{"compound": "the asymmetric 61.9° grain boundary (1 -5 5)/(-7 -1 1) (Σ17) in L12 Al3Sc", "method": "r2SCAN meta-GGA", "remark": "not checked against measurements; may depend on the cell's size", "grain-boundary energy γGB [J/m²]": 0.82}
{"compound": "CH3N(ads) → CH3(ads) + N(ads) on hexagonal MoSi2(10-11) (Si termination)", "method": "harmonic transition-state theory on optB88-vdW//rev-vdW-DF2", "remark": "the same calculation in rev-vdW-DF2 missed its lab check on barriers", "log10 of the forward rate constant in s⁻¹ at 200 °C": -8.1, "log10 of the forward rate constant in s⁻¹ at 300 °C": -4.3, "log10 of the forward rate constant in s⁻¹ at 400 °C": -1.6, "log10 of the reverse rate constant in s⁻¹ at 300 °C, per site at unit coverages": -4.4}
{"compound": "gas-phase DEA reaction TeO2Cl2 + e⁻ → TeO2Cl + Cl⁻", "method": "ωB97M-V//ωB97X-D3(BJ)", "remark": "not checked against measurements", "thermodynamic threshold (T = 0 K) [eV]": -1.39}
{"compound": "(CH3)2NNH2/Ru(0001)", "method": "RPBE//rev-vdW-DF2", "remark": "the same calculation in rev-vdW-DF2 missed its lab check", "energy of adsorption (negative = exothermic) [eV]": -0.49, "formation energy referenced to gas-phase CH4, NH3 and H2 [eV]": 3.42}
{"compound": "gallium zinc oxide (amorphous, 2 Ga per 1 Zn)", "system": "O atom (bonded to 3 Ga; 2.96 Å from the defect) at interstitial H (charge -1; as a hydroxyl; nearest metals Ga at 2.5 Å, Ga at 2.5 Å, Zn at 2.6 Å, Zn at 2.7 Å and Ga at 3.1 Å)", "method": "LAK on r2SCAN geometries", "remark": "such values missed their lab check; a learned potential made the glass; metals trap two of the electrons, and in HSE06 such forms are almost never as stable as charge +1; includes a lasting rearrangement of the glass", "C_Q(¹⁷O) [MHz]": 5.96}
{"compound": "monoclinic HfO2", "system": "lithium at the hafnium position (LiHf), net spin moment: 0 μB for charge -1, 1 μB for charge -2, metastable defect configuration for charge -2", "method": "r2SCAN meta-GGA", "remark": "one charge is never the lowest (negative U); the carrier changes its orbital on the way; one vibration describes it poorly; the host also self-traps holes; from an extrapolated curve; such barriers missed their lab check, and real ones can be far lower", "classical activation energy for hole capture at charge -2, from the CC diagram [eV]": 0.53, "Marcus barrier for hole capture in charge state -2 [eV]": 0.32}
{"compound": "short-circuited TiN(111)/Hf0.5Zr0.5O2(001)/TiN(111) capacitor with a polar Pca2_1 film and Ti-terminated electrodes", "system": "8 cation planes thick, ordered alloy, rock-salt TiN strained to fit the film, abrupt single-domain model, polarization counted from cubic fluorite, with 1/2 F added for each outermost cation at its top interface, polarized toward the top interface, at the interface that the polarization points away from", "method": "r2SCAN+rVV10", "remark": "not checked against measurements", "surface density of contacts between the film's O and the electrode's Ti [per nm²]": 22.7, "shortest distance from a film oxygen atom to an electrode titanium atom [angstrom]": 2.08, "mean contact distance between the film's oxygen and the electrode's titanium atoms [angstrom]": 2.15, "surface density of contacts between the film's Zr and the electrode's Ti [per nm²]": 13.9, "shortest distance from a film zirconium atom to an electrode titanium atom [angstrom]": 2.91, "mean contact distance between the film's zirconium and the electrode's titanium atoms [angstrom]": 3.47}
{"compound": "ion-pair dissociation of gaseous MoF into Mo⁺ and F⁻ by electron impact", "method": "r2SCAN-D4//ωB97X-D3(BJ)", "remark": "not checked against measurements", "thermodynamic threshold (T = 0 K) [eV]": 9.01}
{"compound": "Cu(111) (clean surface)", "system": "surface Cu atom (bonded to 9 Cu, and to Cl and P of the adsorbate; 0.2 Å above the adsorbate-free surface's top heavy atom) beside reacted PCl3 (split into P (on Cu) and 3 × Cl (on Cu)), areal coverage of 1.14 per square nanometer", "method": "PBEsol ΔSCF on r2SCAN+rVV10 geometries", "remark": "its lab check passed, but had no case like this; other products may be lower", "binding energy of the Cu 2p3/2 photoemission line (zero at the Fermi level, calibrated using one measured line) [eV]": 932.52, "Cu 2p3/2 CLS relative to the substrate component [eV]": -0.29}
{"compound": "amorphous InGaZnO4 (cooled at 3 K/ps)", "system": "O atom (bonded to 2 In and 1 Zn; 3.17 Å from the defect) at interstitial H (charge +1; as a hydroxyl; nearest metals Zn at 2.5 Å, In at 2.6 Å, Ga at 2.9 Å, Zn at 2.9 Å and Zn at 3.1 Å)", "method": "r2SCAN meta-GGA", "remark": "not checked against measurements; a learned potential made the glass; includes a lasting rearrangement of the glass; without the cell's charged background, about 0.2 eV higher per unit of positive charge; with the core hole its sign may differ", "initial-state O 1s binding energy relative to the average for oxygen in the defect-free film [eV]": -0.19, "O 1s binding energy shift without final-state effects, relative to the same atom in the absence of the defect [eV]": 0.27}
{"compound": "HfZrO4", "space_group": "Pc", "system": "interstitial H next to interstitial H, polar orthorhombic phase, Hf and Zr in alternate (001) planes, charge -1, spin 1/2, about C1 symmetry, nucleus: Zr with 1 H at 2.10 Å and 7 O at 2.10 to 2.37 Å, with the most spin", "method": "HSE06 hybrid DFT", "remark": "hardly checked against measurements for such a metal; this charge is never the stable one; the orbital term is left out, and may be large; the isotropic part lacks core polarization", "anisotropic component (A∥ − A_iso)/2 of the ⁹¹Zr hyperfine tensor [MHz]": -8.41}
{"compound": "RhPb2", "space_group": "I4/mcm", "system": "crystal structure from r2SCAN", "method": "GGA-PBEsol", "ρλ along the a axis at constant λ [×10⁻¹⁶ Ω m²]": 13.8, "ρ₀λ product along c (constant mean free path approximation) [×10⁻¹⁶ Ω m²]": 19.4, "resistivity scaling figure of merit ρλ (constant-λ approximation, from orientation-averaged σ) [×10⁻¹⁶ Ω m²]": 15.2}
{"compound": "amorphous phase of In-Ga-Zn-O with 3:1:1 cation stoichiometry", "system": "In atom (neighbours O at 2.05, 2.12, 2.13, 2.15 and 2.35 Å; nearest metal In at 3.10 Å; 2.44 Å from the defect) at interstitial H (charge +1; as a hydroxyl; nearest metals In at 2.4 Å, In at 2.8 Å, Zn at 2.8 Å, In at 2.8 Å and In at 2.9 Å)", "method": "HSE06 ΔSCF on r2SCAN geometries", "remark": "not checked against measurements; a learned potential made the glass; without the cell's charged background, about 0.2 eV higher per unit of positive charge", "ΔBE(In 3d) relative to the In mean in the defect-free film [eV]": 0.28}
{"compound": "hydrogen interstitial defect in a-In-Ga-O, In/Ga = 2/1", "system": "realization no. 5 of the 180-atom cell, electron chemical potential at the CBM, atomic reference ½H2", "method": "r2SCAN meta-GGA", "remark": "a learned potential made the glass; the activation energy is too high, to judge by measurements", "E_form,min + E_mig (long-range), charge +1 [eV]": -0.08}
{"compound": "Ge", "space_group": "Fd-3m", "system": "under (111)[11-2] shear, all other stress components relaxed", "method": "r2SCAN meta-GGA", "lowest vibrational frequency of a small supercell strained 24.5% in shear (rigid translations removed, imaginary shown as negative) [THz]": 1.94}
{"compound": "amorphous SiO2 surface bearing 4.1 OH groups per nm²", "system": "reaction [C2H2N3]* + HfCp(NMe2)3 → NMe2* + [C2H2N3]Hf(C5H5)(NMe2)2 (HfCp(NMe2)3 = (cyclopentadienyl)tris(dimethylamido)hafnium) at a full inhibitor layer of 1,2,4-triazole (bound by triazole + OH* → C2H2N3* + H2O; 3.4 per nm²), 1.45 nm² surface unit cell", "method": "ωB97M-V//r2SCAN+rVV10", "remark": "not checked against measurements; one patch of a glass that a learned potential made; the separated products may be too high; the slab has a lower form", "reaction energy to the fully separated products, referenced to the separated reactants [eV]": -0.72}
{"compound": "amorphous phase of In-Ga-Zn-O with 1:1:4 cation stoichiometry", "system": "Zn atom (neighbours O at 1.90, 1.94 and 2.04 Å; nearest metal Ga at 2.87 Å; 1.99 Å from the defect) at an O vacancy (charge +1; the missing O was bonded to 1 In, 1 Ga and 2 Zn; nearest metals Ga at 1.8 Å, Zn at 2.0 Å, In at 2.5 Å, Zn at 2.6 Å and Ga at 3.2 Å)", "method": "HSE06 on r2SCAN geometries", "remark": "not checked against measurements; a learned potential made the glass; the isotropic part lacks core polarization; this form is never the stable one in HSE06", "isotropic HFCC of ⁶⁷Zn [MHz]": 71.3, "smallest-magnitude principal value of the ⁶⁷Zn hyperfine tensor [MHz]": 62.4, "intermediate-magnitude principal value of the ⁶⁷Zn hyperfine tensor [MHz]": 65.8, "largest-magnitude principal value of the ⁶⁷Zn hyperfine tensor [MHz]": 85.5}
{"compound": "Cl⁺ fragment ion production via e⁻ + SiCl3(NH3) → SiCl2(NH3) + Cl⁺ + 2e⁻ in the gas phase", "method": "PBE0-D3(BJ)//ωB97X-D3(BJ)", "remark": "not checked against measurements", "thermodynamic threshold (T = 0 K) [eV]": 15.38}
{"compound": "gas-phase reaction Be(NEtMe)2 → Be(NHMe)(NEtMe) + C2H4", "method": "ωB97M(2)//PBE0-D3(BJ)", "remark": "not checked against measurements", "ΔH_rxn at 298 K [kJ/mol]": 84.1}
{"compound": "the gas-phase dissociation SiH2(NHMe2) → SiH2 + HNMe2", "method": "B2GP-PLYP-D3(BJ)//ωB97X-D3(BJ)", "remark": "not checked against measurements", "bond dissociation energy (BDE) at 0 K [eV]": 1.42}
{"compound": "La5Ru3Al2", "space_group": "I213", "system": "crystal structure from r2SCAN", "method": "PBEsol + Boltzmann transport with a constant mean free path", "remark": "not checked against measurements", "Δρ⊥/ρ0 (orbital, averaged over three axes, Bλ = 100 T·nm) [%]": 2.6, "Δρ⊥/ρ0 (orbital, averaged over three axes, Bλ = 1000 T·nm) [%]": 76, "relative resistivity change from orbital motion in a longitudinal magnetic field, averaged over three axes at Bℓ = 100 T nm [%]": 1.2, "relative resistivity change from orbital motion in a longitudinal magnetic field, averaged over three axes at Bℓ = 1000 T nm [%]": 23}
{"compound": "the aqueous equilibrium [Ag(NH2OH)(H2O)3]⁺ ⇌ [Ag(NH2OH)(OH)] + 2 H2O + H⁺", "system": "ligand, in any protonation state: hydroxylamine", "method": "LC-ωPBE-D3(BJ)/SMD//B3LYP-D4 with no outer waters and a literature proton hydration energy", "remark": "the same calculation in ωB97M-V/SMD missed its lab check; the method's mean absolute error on like measurements is 4.1 log units", "dissociation constant (pKa, 25 °C)": 10.1}
{"compound": "H-MoSTe/WSe2 van der Waals bilayer with AbA CbC stacking (Janus monolayer on top, ordered Te-Mo-S upward)", "system": "stacking notation starts at the bottom, capitals mark anions, common in-plane lattice imposed on the layers", "method": "HSE06-D3(BJ) on r2SCAN+rVV10 geometries", "remark": "not checked against measurements", "ΔV (top vacuum − bottom vacuum) [mV]": -1520.4}
{"compound": "second transition state in the aqueous cleavage of the Si-O bond of Si(CH3)(OH)2-OSiH3 (a cluster model of a low-k organosilicate) by HO2⁻ (keeping its O-O bond)", "system": "3 further explicit waters, etchant at 1 mol/L, associative path; at this point: Si-O breaks", "method": "B3LYP-D4/C-PCM", "d(Si–O) for the bond to the leaving group [angstrom]": 2.304, "magnitude of the imaginary wavenumber [cm⁻¹]": 176}
{"compound": "Si3N4 on the polar faces of Al0.25Ga0.75N", "system": "N atom (bonded to 1 Si at 1.91 Å and 3 Ga at 1.97 to 2.17 Å; 5.1 Å from the defect's centre; 0.6 Å into the Al0.25Ga0.75N from the interface at the N face (000-1) of Al0.25Ga0.75N) at an N vacancy (charge +3; 2.3 Å into the amorphous Si3N4 from the interface at the N face (000-1) of Al0.25Ga0.75N) in a stack", "method": "HSE06 hybrid DFT", "remark": "one small model of the interface; includes a wider rearrangement of the stack", "ground-state IAO charge of N [e]": -0.88}
{"compound": "GaP", "space_group": "F-43m", "system": "extrinsic stacking fault (ESF) on (111), spacing between periodic images d = 50 Å", "method": "TASK on r2SCAN geometries", "remark": "not checked against measurements", "calculated Eg without the fault [eV]": 2.381}
{"compound": "YNi4B", "space_group": "P6/mmm", "system": "crystal structure from r2SCAN", "method": "HSE06 + Boltzmann transport with a constant mean free path", "remark": "the same calculation in r2SCAN missed its lab check; so anisotropic that a polycrystal's value can lie far from the mean", "Hall carrier density at 295 K from the absolute value of the average Hall coefficient [×10²² cm⁻³]": 3.50, "Hall mobility per nanometre of carrier mean free path (T = 295 K) [cm²/(V s)]": 1.03}
{"compound": "GeSi3", "space_group": "P-4m2", "system": "rhenium at the germanium position (ReGe), ordered alloy", "method": "r2SCAN meta-GGA", "remark": "the spin is unsure", "number of singly occupied orbitals in the 0 charge state": 1, "number of singly occupied orbitals in the -1 charge state": 0.0, "on-site magnetic moment of Re in the 0 charge state, integrated over the PAW sphere [Bohr magnetons]": 0.80}
{"compound": "3C-SiC", "space_group": "F-43m", "system": "Sr on C's site, charge +4, no free-carrier scattering, 1e20 defects/cm³", "method": "PBEsol (partly with r2SCAN force constants) + T-matrix and Boltzmann transport", "remark": "the same calculation in r2SCAN missed its lab check on dopants that give free carriers; the defect's scattering is probably a little low; from a small supercell, whose images affect the defect strongly; rough, as an atom is too loosely held to be harmonic", "lattice thermal conductivity κL at room temperature for a boundary mean free path of 20 nm [W/(m·K)]": 25.3, "lattice thermal conductivity κL at room temperature for a boundary mean free path of 100 nm [W/(m·K)]": 52.9, "lattice thermal conductivity κL at room temperature for a boundary mean free path of 1000 nm [W/(m·K)]": 95.3}
{"compound": "Ta", "space_group": "Im-3m", "system": "exchange of a solute W atom with a neighboring Ta vacancy, migration path of 2.86 Å, initial-to-final site vector (0.5, 0.5, 0.5) in crystal coordinates", "method": "LAK + a wind-force scattering model", "remark": "the same calculation in r2SCAN missed its lab check; its sign is often wrong in transition metals", "electron-wind coefficient K = Z*_wind ρ for current along the jump (negative for a push along the electron flow) [μΩ-cm]": 78}
{"compound": "η2-CuAl", "system": "r²SCAN geometry, b < c < a setting", "method": "r2SCAN + Boltzmann transport with a constant mean free path", "remark": "this method missed its lab check", "ordinary Hall effect (OHE) coefficient averaged over orientations at 295 K (weak field, negative for electrons) [×10⁻¹⁰ m³/C]": 1.34}
{"compound": "interstitial O at the Σ3 (112)[1-10] symmetric tilt grain boundary in fluorite CoSi2", "system": "1 solute atom per 1.04 nm²", "method": "r2SCAN meta-GGA", "remark": "not checked against measurements; the fracture surfaces are metastable", "Rice-Wang ΔW_sep per solute, no solute migration to a better surface site after cleavage (< 0 embrittling) [eV]": -1.02, "change in work of separation per area, solute retained at the site exposed by cleavage [J/m²]": -0.16, "ΔEFS, interstitial solute from bulk CoSi2 to the cleaved surface, solute not relocated after cleavage (negative if bound) [eV]": -2.30}